Calculations on BaMnSi (P4/nmm) with r2SCAN+rVV10 yield an average Bader volume per Ba atom of 30.1 Å³, an average Bader volume per Mn atom of 15.3 Å³ and an average Bader volume per Si atom of 31.0 Å³.